{"formula": "CaAg2Ga", "sg": "R-3m, rhombohedral", "xc": "HSE06", "remark": "without LO-TO splitting", "top optical phonon [cm-1]": 187}
{"formula": "MgSc2Pd3", "sg": "P4/mmm, tetragonal", "case": "+3.6% uniaxial strain along [110]", "xc": "HSE06", "remark": "doubtful", "density of states within about 0.2 eV of the Fermi level [states/eV per atom]": 0.417}
{"formula": "TaNiCuAl", "sg": "F-43m, cubic", "xc": "r2SCAN", "density of states within about 0.2 eV of the Fermi level [states/eV per atom]": 0.431, "mean Fermi velocity [10⁵ m/s]": 4.780}
{"formula": "Ag2PdSn", "sg": "P4/mmm, tetragonal", "xc": "PBEsol+DMFT", "largest lasting moment of a d shell in the paramagnet [μB]": 0.017, "largest instantaneous moment of a d shell [μB]": 0.634, "mass enhancement of the quasiparticles": 1.007}